DFT results

Calculations on electrons trapped by the film itself in amorphous HfSiO4 (mean over sites) with HSE06 hybrid DFT (remark: this method failed its lab check; a learned potential made the glass) yield an effective correlation energy U_eff at q = -1 of -0.14 eV.